First-principles data

Within hybrid DFT (HSE06), a pair made of silicon-site phosphorus and silicon-site titanium (PSi–TiSi) in β-Si3N4 (P6_3/m, no. 176) (charge 0, spin 1/2, about C1 symmetry, nucleus: Si with 4 N at 1.68 to 1.74 Å, 3.13 Å from the atom with the most spin) (remark: the isotropic part lacks core polarization) is found to have a principal ²⁹Si hyperfine value (smallest in size) of -15.5 MHz, a principal ²⁹Si hyperfine value (middle in size) of -15.7 MHz and a principal ²⁹Si hyperfine value (largest in size) of -19.3 MHz.
Within hybrid DFT (HSE06), a pair made of silicon-site vanadium and fluorine at an interstitial site in 4H-SiC (P6_3mc, no. 186) (4H polytype, charge -1, spin 1/2, on the hexagonal site of Si, about Cs symmetry, nucleus: Si with 1 F at 1.88 Å and 4 C at 1.91 to 1.94 Å, 3.08 Å from the atom with the most spin, mean of 2 alike) (remark: a mean over unlike nuclei or directions; the isotropic part lacks core polarization) is found to have a principal ²⁹Si hyperfine value (smallest in size) of -22.2 MHz, a principal ²⁹Si hyperfine value (middle in size) of -22.7 MHz and a principal ²⁹Si hyperfine value (largest in size) of -28.0 MHz.
Within hybrid DFT (HSE06), a pair made of silicon-site hafnium and oxygen-site nitrogen (HfSi–NO) in α-quartz SiO2 (charge +2, spin 1/2, about C1 symmetry, nucleus: Si with 3 O at 1.58 to 1.70 Å and 1 N at 1.80 Å, 1.8 Å from the atom with the most spin) (remark: the isotropic part lacks core polarization) is found to have a principal ²⁹Si hyperfine value (smallest in size) of 12.3 MHz, a principal ²⁹Si hyperfine value (middle in size) of 16.5 MHz and a principal ²⁹Si hyperfine value (largest in size) of 17.7 MHz.
Silicon-site manganese (MnSi) in zinc blende SiGe (an ordered alloy, charge 0, spin 3/2, about C3v symmetry, nucleus: Si with 4 Ge at 2.37 to 2.40 Å, 4.01 Å from the atom with the most spin, mean of 3 alike) was studied in hybrid DFT (HSE06) (remark: may be spin-contaminated; sensitive to the k-mesh; the isotropic part lacks core polarization), where its principal ²⁹Si hyperfine value (smallest in size) equals -7.10 MHz, its principal ²⁹Si hyperfine value (middle in size) equals -7.20 MHz and its principal ²⁹Si hyperfine value (largest in size) equals -9.44 MHz.
Zirconium-site yttrium (YZr) in ZrSiO4 (I4_1/amd, no. 141) (charge 0, spin 1/2, about C1 symmetry, nucleus: Si with 4 O at 1.60 to 1.66 Å, 1.66 Å from the atom with the most spin) was studied in hybrid DFT (HSE06) (remark: the defect's images may have set the spin's place; the isotropic part lacks core polarization), where its principal ²⁹Si hyperfine value (smallest in size) equals 21.9 MHz, its principal ²⁹Si hyperfine value (middle in size) equals 24.0 MHz and its principal ²⁹Si hyperfine value (largest in size) equals 24.9 MHz.
A pair made of oxygen-site fluorine and a silicon-on-hafnium antisite defect (FO–SiHf) in HfSiO4 (I4_1/amd, no. 141) (charge +2, spin 1/2, about C1 symmetry, nucleus: Si with 5 O at 1.69 to 1.93 Å and 1 Si at 2.52 Å, part of the defect, 3.15 Å from the atom with the most spin) was studied in hybrid DFT (HSE06) (remark: the isotropic part lacks core polarization), where its principal ²⁹Si hyperfine value (smallest in size) equals 0.22 MHz, its principal ²⁹Si hyperfine value (middle in size) equals 1.25 MHz and its principal ²⁹Si hyperfine value (largest in size) equals 1.48 MHz.
Pt on Si's site next to interstitial Li in diamond cubic Si (Fd-3m) (charge 0, spin 1/2, about C1 symmetry, nucleus: Si with 4 Si at 2.34 to 2.36 Å, 3.81 Å from the atom with the most spin) was studied in hybrid DFT (HSE06) (remark: the ground state is unsure; the isotropic part lacks core polarization), where its principal ²⁹Si hyperfine value (smallest in size) equals -23.0 MHz, its principal ²⁹Si hyperfine value (middle in size) equals -23.7 MHz and its principal ²⁹Si hyperfine value (largest in size) equals -35.6 MHz.
Within hybrid DFT (HSE06), a pair made of silicon-site aluminum and oxygen-site fluorine (AlSi–FO) in sinoite (Si2N2O) (charge -1, spin 1/2, about C1 symmetry, nucleus: Si with 3 N at 1.75 to 1.78 Å and 1 F at 1.93 Å, with the most spin) (remark: this charge is never the stable one; the isotropic part lacks core polarization) is found to have a principal ²⁹Si hyperfine value (smallest in size) of -632 MHz, a principal ²⁹Si hyperfine value (middle in size) of -639 MHz and a principal ²⁹Si hyperfine value (largest in size) of -759 MHz.
Si on Zr's site next to Sr on Zr's site in monoclinic ZrO2 (P21/c) (charge -1, spin 1/2, about C1 symmetry, nucleus: Si with 4 O at 1.62 to 1.69 Å, part of the defect, 3.07 Å from the atom with the most spin) was studied in hybrid DFT (HSE06) (remark: this charge is never the stable one; the isotropic part lacks core polarization), where its principal ²⁹Si hyperfine value (smallest in size) equals 10.8 MHz, its principal ²⁹Si hyperfine value (middle in size) equals 11.9 MHz and its principal ²⁹Si hyperfine value (largest in size) equals 12.6 MHz.
Within hybrid DFT (HSE06), a pair made of aluminum-site magnesium and aluminum-site silicon (MgAl–SiAl) in alpha-Al2O3 (charge -1, spin 1/2, about C1 symmetry, nucleus: Si with 3 O at 1.69 to 1.74 Å, part of the defect and with the most spin) (remark: this charge is never the stable one; the isotropic part lacks core polarization) is found to have a principal ²⁹Si hyperfine value (smallest in size) of -2445 MHz, a principal ²⁹Si hyperfine value (middle in size) of -2446 MHz and a principal ²⁹Si hyperfine value (largest in size) of -2591 MHz.
Si on Hf's site next to interstitial O in HfZrO4 (Pc) (polar orthorhombic phase, Hf and Zr in alternate (001) planes, charge +1, spin 1/2, about C1 symmetry, nucleus: Si with 6 O at 1.73 to 1.88 Å, part of the defect, 1.83 Å from the atom with the most spin) was studied in hybrid DFT (HSE06) (remark: this charge is never the stable one; the isotropic part lacks core polarization), where its principal ²⁹Si hyperfine value (smallest in size) equals 14.4 MHz, its principal ²⁹Si hyperfine value (middle in size) equals 16.0 MHz and its principal ²⁹Si hyperfine value (largest in size) equals 16.4 MHz.